Calculated properties

r²SCAN+rVV10 predicts that HZO(001) (P21)/tungsten(100) (Im-3m) (remark: this method missed its lab check) has a static relative permittivity of the film normal to the interface of 19.8.

r²SCAN+rVV10 predicts that strontium hafnate (010) (Pnma)/iridium(100) (Fm-3m) (remark: this method missed its lab check) has a static relative permittivity of the film normal to the interface of 28.6.

r²SCAN+rVV10 gives P42/nmc HfO2(001), distorted by relaxation, on Fm-3m HfN(100) (remark: this method missed its lab check) a static relative permittivity of the film normal to the interface of 18.6.

r²SCAN+rVV10 predicts that beryllium oxide (11-20) (P63mc)/silver(100) (Fm-3m) (remark: this method missed its lab check) has a static relative permittivity of the film normal to the interface of 6.70.

r²SCAN+rVV10 gives magnesium aluminate (100) (Fd-3m)/SRO(010) (Pnma) (remark: this method missed its lab check) a static relative permittivity of the film normal to the interface of 7.97.

r²SCAN+rVV10 gives silica(001) (P41212)/titanium nitride (100) (Fm-3m) (remark: this method missed its lab check) a static relative permittivity of the film normal to the interface of 3.87.

r²SCAN+rVV10 gives magnesium aluminate (100) (Fd-3m)/iridium(100) (Fm-3m) (remark: this method missed its lab check) a static relative permittivity of the film normal to the interface of 7.97.

r²SCAN+rVV10 gives calcium fluoride (111) (Fm-3m)/monolayer hafnium diselenide (remark: this method missed its lab check) a static relative permittivity of the film normal to the interface of 6.91.

r²SCAN+rVV10 predicts that lanthanum oxide (0001) (P-3m1)/palladium(100) (Fm-3m) (remark: this method missed its lab check) has a static relative permittivity of the film normal to the interface of 25.1.

r²SCAN+rVV10 gives Fm-3m CaF2(110) on Im-3m Nb(110) (remark: this method missed its lab check) a static relative permittivity of the film normal to the interface of 6.97.

r²SCAN+rVV10 predicts that lanthanum lutetium oxide (100) (Pnma)/gold(110) (Fm-3m) (remark: this method missed its lab check) has a static relative permittivity of the film normal to the interface of 25.5.

r²SCAN+rVV10 predicts that Si2CN4(100) (Aea2)/FeCo(110) (Pm-3m) (remark: this method missed its lab check) has a static relative permittivity of the film normal to the interface of 5.13.

r²SCAN+rVV10 predicts that aluminum nitride (10-10) (P63mc)/hafnium nitride (100) (Fm-3m) (remark: this method missed its lab check) has a static relative permittivity of the film normal to the interface of 7.89.

r²SCAN+rVV10 gives strontium fluoride (111) (Fm-3m)/molybdenum dioxide (001) (P42/mnm) (remark: this method missed its lab check) a static relative permittivity of the film normal to the interface of 6.40.

r²SCAN+rVV10 predicts that zirconia(100) (Pca21)/molybdenum dioxide (001) (P42/mnm) (remark: this method missed its lab check) has a static relative permittivity of the film normal to the interface of 21.0.

r²SCAN+rVV10 gives HZO(001) (P-1)/niobium(100) (Im-3m) (remark: this method missed its lab check) a static relative permittivity of the film normal to the interface of 15.4.